First-principles data

At the RPBE level, Si dangling bond back-bonded to two N and one O near the Si2N2O/Si(001) interface (3.4 Å into the amorphous Si2N2O from interface 2, total charge 0, reaction: Si• + HF → Si-F + H) (remark: one path at one site in one model; the released atom ends up bonded, not free; an end point may not be fully relaxed; more than one step, with one saddle converged; not checked against measurements) shows a barrier height for the reverse reaction of 1.74 eV.

According to DFT-r2SCAN, an interfacial Ge dangling bond (Si₂Ge back-bonds) at SiO2 on unstrained Si0.5Ge0.5(001) (0.5 Å into the Si0.5Ge0.5 from interface 2, total charge 0, reaction: Ge-H → H in one of that atom's back bonds) (remark: one path at one site in one model; the products have a lower arrangement; the same calculation in HSE06 missed its lab check) has a barrier height for the reverse reaction of 0.05 eV and a total-energy change from initial to final state of 1.36 eV.

According to HSE06-D3(BJ)//r2SCAN+rVV10, the etch step (*Ge)2GeF2 + Cl2(g) → (*Ge)GeClF2 + *GeCl (Cl2 breaking the Ge-Ge back bond; once the site has reacted with 1 F2) on Ge(111) with every top Ge atom bearing a single F (surface area of 1.25 nm² per cell) (remark: r2SCAN+rVV10 missed its lab check on barriers; a lower path may exist; an adsorbed atom starts beneath the surface; other bonds change too) has an energy barrier for the back reaction of 2.22 eV.

According to HSE06-D3(BJ)//r2SCAN+rVV10, the reaction SiH(NMe2)3 → SiH(NMe2)2* + NMe2* (dissociative adsorption) on bare Si(100), with buckled dimers (p(2×2)) (1.18 nm² cell) (remark: r2SCAN+rVV10 missed its lab check on barriers; other bonds change too) has a backward energy barrier of 1.29 eV.